Calculated properties

[HSE12] La2Au6Al (P-3m1), (11-20) surface, 9.4 Å film: DOS near EF (about ±0.2 eV) = 0.325 states/eV per atom
[GGA-PBEsol] PtNi2, (010) thin film, ~11 Å thick, outermost Ni replaced by Fe: DOS near EF (about ±0.2 eV) = 1.289 states/eV per atom, spin polarization near EF = -61.36 %, largest atomic spin magnetic moment = 3.136 μB
[r²SCAN] Cu6InSn (No. 187): DOS near EF (about ±0.2 eV) = 0.297 states/eV per atom
[MS0] Sc3PdAl3Si2 (P-62m): DOS near EF (about ±0.2 eV) = 0.376 states/eV per atom